Crystal, Symmetry, Case, Method, Remark, Principal ⁶⁹Ga hyperfine value (smallest in size) [MHz], Principal ⁶⁹Ga hyperfine value (middle in size) [MHz], Principal ⁶⁹Ga hyperfine value (largest in size) [MHz]
α-GaN, -, "nitrogen–gallium divacancy, charge +2, spin 1, about Cs symmetry, nucleus: Ga with 4 N at 1.89 to 1.98 Å, 3.29 Å from the atom with the most spin, mean of 2 alike", HSE, the isotropic part lacks core polarization, -9.82, -10.5, -11.0
β-Ga₂O₃, No. 12, "substitutional magnesium impurity at the gallium site, charge 0, spin 1/2, on the Ga site with 6 O at a mean 2.00 Å, about C1 symmetry, nucleus: Ga with 6 O at 1.93 to 2.09 Å, 2.09 Å from the atom with the most spin", HSE, the isotropic part lacks core polarization, -39.7, -40.4, -41.0